DFT results

## CdZnIn4O8 in C2/m, neutral Li interstitial, 28-atom cell
HSE06 hybrid DFT results
computed widest band gap in the vicinity of the Fermi level: 1.500 eV
computed E_gap (HOMO-LUMO): 0.000 eV

## Cd4ZnSTe4 in Cm, neutral Te vacancy (site 2 of 4), 30-atom cell
HSE06 hybrid DFT results
computed widest band gap in the vicinity of the Fermi level: 1.830 eV
computed E_gap (HOMO-LUMO): 1.830 eV

## cotunnite HfO2 in Pnma, Ag substituting for Hf, 25% Ag
TASK results
computed widest band gap in the vicinity of the Fermi level: 3.948 eV
computed E_gap (HOMO-LUMO): 0.000 eV
experiment: undoped HfO2 (phase not stated): band gap = 5.6 eV

## Li4CuBr5 in R3m, Cl substituting for Br (site 3 of 5), 1 in 15
HSE03 results
computed widest band gap in the vicinity of the Fermi level: 3.139 eV
computed E_gap (HOMO-LUMO): 3.139 eV

## rhombohedral BeCd3S2Te2 in R3m, rhombohedral
DD-RSH-CAM results
computed widest band gap in the vicinity of the Fermi level: 1.303 eV
computed E_gap (HOMO-LUMO): 1.303 eV

## monoclinic NiS6F2 in C2/m, monoclinic, O_F center, 1/8 substitution
B3LYP results
computed widest band gap in the vicinity of the Fermi level: 2.530 eV
computed E_gap (HOMO-LUMO): 2.530 eV
total magnetic moment per cell: 1 μB
largest single-site spin moment (m_max): 0.486 μB

## elpasolite K2NaFeF6, V_Na[0] center, supercell of 40 atoms
HSE06 hybrid DFT results
remark: doubtful: the run may have ended in a false, metastable or unconverged electronic or spin state
computed widest band gap in the vicinity of the Fermi level: 3.038 eV
computed E_gap (HOMO-LUMO): 3.038 eV
total magnetic moment per cell: 5 μB
largest single-site spin moment (m_max): 1.197 μB

## orthorhombic SnAl4O7 in Pmn2_1, orthorhombic
vdW-DF-cx results
computed widest band gap in the vicinity of the Fermi level: 3.493 eV
computed E_gap (HOMO-LUMO): 3.493 eV

## AlAsSe3 in C2/m, neutral Ar interstitial, 30-atom cell
HSE06+D3(BJ) results
computed widest band gap in the vicinity of the Fermi level: 1.609 eV
computed E_gap (HOMO-LUMO): 1.609 eV

## monoclinic Ag2CdGeSe2Te2 in C2, monoclinic
HSE06 hybrid DFT results
computed widest band gap in the vicinity of the Fermi level: 0.740 eV
computed E_gap (HOMO-LUMO): 0.740 eV

## theta-Al2O3 in C2/m
GAM results
computed widest band gap in the vicinity of the Fermi level: 4.971 eV
computed E_gap (HOMO-LUMO): 4.971 eV
experiment: band gap = 7.4 eV (θ)

## CsRbTl2I4 in P2/m, Pb substituting for Tl (site 1 of 2), 1 in 8
CAM-B3LYP results
remark: doubtful
computed widest band gap in the vicinity of the Fermi level: 3.817 eV